Computed values

## amorphous oxide of Ga and Zn in the atomic ratio 1:2, O atom (bonded to 1 Ga and 3 Zn at 1.85 to 2.13 Å), undefected host, quenched structure no. 5
r²SCAN results
remark: such values missed their lab check; a learned potential made the glass; the sign means little, as η is near 1
¹⁷O quadrupole coupling constant (C_Q): 2.74 MHz
asymmetry parameter η of the electric field gradient tensor: 0.97

## amorphous InGaZnO_x (In/Ga/Zn molar ratio 3/2/1), O atom (bonded to 1 In, 1 Ga and 1 Zn at 1.88 to 2.11 Å), undefected host, quenched structure no. 3
r²SCAN results
remark: such values missed their lab check; a learned potential made the glass
¹⁷O quadrupole coupling constant (C_Q): 2.64 MHz
asymmetry parameter η of the electric field gradient tensor: 0.85

## amorphous InGaZnO_x (In/Ga/Zn molar ratio 1/2/1), O atom (bonded to 1 In and 2 Ga; 3.17 Å from the defect) at interstitial H (charge -1; as a hydroxyl; nearest metals In at 2.6 Å, In at 2.6 Å, Ga at 2.7 Å, Ga at 2.8 Å and Ga at 3.0 Å)
LAK on r²SCAN geometries results
remark: such values missed their lab check; a learned potential made the glass; metals trap two of the electrons, and in HSE06 such forms are almost never as stable as charge +1; includes a lasting rearrangement of the glass
¹⁷O quadrupole coupling constant (C_Q): 5.34 MHz

## amorphous oxide of Ga and Zn in the atomic ratio 5:1, O atom (bonded to 2 Ga and 1 Zn; 2.49 Å from the defect) at an O vacancy (charge +2; the missing O was bonded to 3 Ga and 1 Zn; nearest metals Zn at 2.3 Å, Ga at 2.4 Å, Ga at 2.5 Å, Ga at 2.6 Å and Ga at 3.2 Å)
r²SCAN results
remark: such values missed their lab check; a learned potential made the glass; includes a lasting rearrangement of the glass
¹⁷O quadrupole coupling constant (C_Q): 5.07 MHz
asymmetry parameter η of the electric field gradient tensor: 0.55